Compound, Space group, Functional, Volume [Å³ per atom]
potassium copper zirconium sulfide (K2Cu2ZrS4), "C2/m, No. 12", DFT-r2SCAN, 20.7